Computed values

At the DFT-PBEsol level, SrH4O2Br2 (C2/m) shows a volume of 20.8 Å³ per atom.